{"compound": "BN (boron nitride)", "space_group": "F-43m", "system": "Ti-on-B substitution, q = 0, S = 1/2, near-D2d symmetry", "method": "DD-PBE0 on HSE06 geometries", "net spin on all the B atoms [electrons]": 0.08, "net spin on all the N atoms [electrons]": 0.08, "net spin on all the Ti atoms [electrons]": 0.84}